Simulation summary

Task: estimate the r2SCAN result for RuAl (CsCl-type) Σ7(321)[-111] STGB with Mn substituted for Al (GB solute coverage = 1.0 atoms nm⁻²) (remark: the solute's site lies off the boundary plane).
Answer: d$_{min}$(Mn-Ru) 2.50 Å, d$_{min}$(Mn-Al) 2.72 Å, Bader charge of the Mn solute 0.65 e, change in grain boundary normal expansion with respect to the clean boundary 0.00 Å and local magnetic moment on the Mn solute 3.15 μB